Computed values

When TiVCo4 (F-43m) is calculated with PBEsol+DMFT, the largest screened d-shell local moment in the paramagnetic phase is 0.852 Bohr magnetons, the max. d-shell μ_inst is 2.144 Bohr magnetons and the quasiparticle mass enhancement is 1.592. We ran r²SCAN+D3(BJ) on C7H10O5 (P1) (under an applied pressure of 4 GPa) and found that its maximum first-shell bond length around carbon is 1.491 angstrom.